Simulation summary

formula; symmetry; system; functional; result
Mg0.5Sc0.5Ni2Sn; Fm-3m, #225; random alloy; DFT (r2SCAN); "average scandium–nickel nearest-neighbour (NN) separation 2.67 Å; average magnesium–nickel nearest-neighbour (NN) separation 2.67 Å"
Ge0.143Zn0.857Te; F-43m, #216; random alloy; r²SCAN+rVV10; "average zinc–tellurium nearest-neighbour (NN) separation 2.64 Å; average germanium–tellurium nearest-neighbour (NN) separation 2.85 Å"
Mn2.3Ti0.7AlC; Pm-3m, #221; random alloy; DFT (r2SCAN); "average titanium–carbon nearest-neighbour (NN) separation 2.07 Å; average manganese–carbon nearest-neighbour (NN) separation 1.99 Å"
Zn0.875Mg0.125GeP2; I-42d; random alloy; DFT (r2SCAN); "average zinc–phosphorus nearest-neighbour (NN) separation 2.37 Å; average magnesium–phosphorus nearest-neighbour (NN) separation 2.48 Å"
YGa0.5Si0.5; Cmcm, #63; random alloy; DFT (r2SCAN); "average first-neighbour Si–Si interatomic distance 2.49 Å; average silicon–gallium nearest-neighbour (NN) separation 2.54 Å; average first-neighbour Ga–Ga interatomic distance 2.57 Å"
V0.5Mn0.5O2; P42/mnm; random alloy; r²SCAN+U; "average vanadium–oxygen nearest-neighbour (NN) separation 1.92 Å; average manganese–oxygen nearest-neighbour (NN) separation 1.90 Å"
Ga0.622Al0.378Sb; F-43m; random alloy; r²SCAN+rVV10; "average gallium–antimony nearest-neighbour (NN) separation 2.65 Å; average aluminum–antimony nearest-neighbour (NN) separation 2.66 Å"
BaSn0.238Zr0.762O3; Pm-3m, #221; random alloy; DFT (r2SCAN); "average zirconium–oxygen nearest-neighbour (NN) separation 2.10 Å; average tin–oxygen nearest-neighbour (NN) separation 2.08 Å"
In0.7Sc1.3Si2O7; C2/m, #12; random alloy; DFT (r2SCAN); "average scandium–oxygen nearest-neighbour (NN) separation 2.13 Å; average indium–oxygen nearest-neighbour (NN) separation 2.17 Å"
Ag0.375Mg0.625Te; P63mc, #186; random alloy; r²SCAN+rVV10; "average magnesium–tellurium nearest-neighbour (NN) separation 2.78 Å; average silver–tellurium nearest-neighbour (NN) separation 2.74 Å"
SrCuS0.267Te0.733F; P4/nmm, #129; random alloy; DFT (r2SCAN); "average copper–tellurium nearest-neighbour (NN) separation 2.68 Å; average copper–sulfur nearest-neighbour (NN) separation 2.40 Å"
AgInSe1.25Te0.75; I-42d, #122; random alloy; r²SCAN+rVV10; "average silver–tellurium nearest-neighbour (NN) separation 2.77 Å; average silver–selenium nearest-neighbour (NN) separation 2.65 Å; average indium–tellurium nearest-neighbour (NN) separation 2.78 Å; average indium–selenium nearest-neighbour (NN) separation 2.61 Å"
ZnGe0.25Ti0.75O3; R-3, #148; random alloy; DFT (r2SCAN); "average titanium–oxygen nearest-neighbour (NN) separation 1.97 Å; average germanium–oxygen nearest-neighbour (NN) separation 1.91 Å"
Rh0.5Co1.5Si; Pnma, #62; random alloy; DFT (r2SCAN); "average first-neighbour Co–Co interatomic distance 2.62 Å; average cobalt–rhodium nearest-neighbour (NN) separation 2.67 Å; average cobalt–silicon nearest-neighbour (NN) separation 2.44 Å; average first-neighbour Rh–Rh interatomic distance 2.72 Å; average rhodium–silicon nearest-neighbour (NN) separation 2.49 Å"
GdTi0.625Al0.375O3; Pnma; random alloy; r²SCAN+U; "average titanium–oxygen nearest-neighbour (NN) separation 2.04 Å; average aluminum–oxygen nearest-neighbour (NN) separation 1.94 Å"
Cu2ZnSn0.625Ge0.375S4; Pmn21, #31; random alloy; DFT (r2SCAN); "average tin–sulfur nearest-neighbour (NN) separation 2.43 Å; average germanium–sulfur nearest-neighbour (NN) separation 2.27 Å"